r2SCAN meta-GGA gives Ba$_6$La$_2$Al$_4$O$_{15}$ [Cc] a density of 5.76 g/cm³, an energy above competing phases of 9 meV/atom and a cohesive energy of 6.11 eV/atom.
r2SCAN+rVV10 gives Ba$_5$In$_2$O$_2$ [Amm2] (ISPIN = 1) a density of 5.38 g/cm³, a cohesive energy of 3.86 eV/atom and a states at Fermi level of 0.439 per eV per atom.
r2SCAN meta-GGA predicts that Sc$_2$MnOs$_3$ [P6$_3$/mmc] has a density of 12.17 g/cm³, an energy above competing phases of -21 meV/atom, a cohesive energy of 6.37 eV/atom and a states at Fermi level of 0.77 per eV per atom.
rev-vdW-DF2 predicts that Nb5Se2 [I4/mmm] has a density of 7.87 g/cm³, an energy above competing phases of 16 meV/atom and a states at Fermi level of 0.78 per eV per atom.
r2SCAN+rVV10 predicts that Ba$_{10}$Bi$_4$O$_3$ [I4/mmm] has a density of 6.50 g/cm³, an energy above competing phases of 21 meV/atom, a cohesive energy of 4.13 eV/atom and a states at Fermi level of 0.44 per eV per atom.
r2SCAN+rVV10 predicts that In$_3$AlO$_6$ [R$\bar{3}$] has a density of 6.62 g/cm³, an energy above competing phases of 23 meV/atom and a cohesive energy of 5.13 eV/atom.
r2SCAN meta-GGA gives Y$_2$OsC$_2$ [Pnma] a density of 8.04 g/cm³, an energy above competing phases of -23 meV/atom, a cohesive energy of 6.81 eV/atom and a states at Fermi level of 0.49 per eV per atom.
r2SCAN+rVV10 gives In$_4$Sb$_2$Se$_9$ [P2$_1$/m] a density of 5.77 g/cm³, an energy above competing phases of 3 meV/atom and a cohesive energy of 3.25 eV/atom.
r2SCAN meta-GGA predicts that ScFe$_6$Ge$_6$ [P6/mmm] has a density of 7.53 g/cm³, an energy above competing phases of -13 meV/atom, a cohesive energy of 4.46 eV/atom and a states at Fermi level of 0.41 per eV per atom.
As measured, Ca5Si3 (I4/mcm) has a density of 2.22 g/cm³ (Cr5B3 type, single crystal, X-ray density). r2SCAN meta-GGA predicts that Ca$_5$Si$_3$ [I4/mcm] has a density of 2.19 g/cm³, an energy above competing phases of -4 meV/atom, a cohesive energy of 3.62 eV/atom and a states at Fermi level of 0.25 per eV per atom.
Measurements on ZrAl3 (tetragonal, I4/mmm) find a density of 4.1 g/cm³. r2SCAN meta-GGA gives D022 zirconium trialuminide a density of 4.10 g/cm³, a cohesive energy of 4.61 eV/atom and a states at Fermi level of 0.313 per eV per atom.
optB86b-vdW predicts that DyBr$_2$Cl [C2/m] has a density of 4.50 g/cm³ and an energy above competing phases of 27 meV/atom.